Simulation summary

compound & case & method & remark & energy as two hydroxyls less that as the whole molecule [eV] \\
\hline
one added water molecule (whole or as two hydroxyls) in amorphous InGaZnO4 of low density (4.75 g/cm³) & mean over sites beside voids & r2SCAN & a learned potential made the glass; not checked against measurements, and a related check on crystals missed & -0.45 \\